Simulation summary

crystal & symmetry & case & theory & remark & result & expt. \\
\hline
MgMnRhPt & F-43m & - & HSEsol & - & total magnetic moment per atom 1.20 μB per atom & - \\
SrTl2Se2O8 & R-3m & - & PBEsol & - & ΔHf -1.26 eV per atom & - \\
AgHgSI & Pmma & +2.4% (001) biaxial strain & PBEsol & doubtful: it relaxed to a cell whose proportions differ from the given one's by over 8% & hole conductivity effective mass (directional harmonic mean) 1.040 m₀; E_strain 2.991 meV atom⁻¹; mean biaxial stress (tension positive) 0.659 GPa & - \\
montroydite (HgO) & Pnma & - & r2SCAN+D3(BJ) & - & conduction-band effective mass 1.17 m₀ & - \\
PbF4 (lead tetrafluoride) & I-43m & - & HSE06+D3 & - & crystallographic density Dx 6.497 g/cm3 & PbF4 (I4/mmm): density 6.7 g/cm³ (293 K) \\
CS2 (carbon disulfide) & R-3c & - & rev-vdW-DF2 & - & computed Eg (direct) 2.839 eV & - \\
VCo3 & Pm-3m & +1% (111) biaxial strain & MEAM (force field) & - & E_strain 2.069 meV atom⁻¹; mean biaxial stress (tension positive) 2.911 GPa & - \\
Y2Co4Si3P & P4mm & ferromagnetic (001) sheets with alternating magnetization & HSE06 & - & computed band gap 0.00 eV & - \\
K2CrSi3O9 & P1 & - & PBE+U & - & unit cell dimension a 7.648 angstrom; unit-cell edge length b 7.661 angstrom; c 7.665 angstrom & - \\
CsMnC3N3 & Fm-3m & -1.5% [111] uniaxial strain & HSE06 & - & total magnetic moment per atom 0.12 μB per atom & - \\
Ag3CuSe2 & R32 & - & vdW-DF-C09 & - & computed band gap 0.00 eV & - \\
delta-Ni2Al3 & - & - & PET-OMat-S (machine-learned potential) & - & bulk modulus B 132 GPa & - \\